zinc metastannate (No. 12), uniaxial [001] strain of +1.5% by PBE => cell volume per atom 12.9 Å³/atom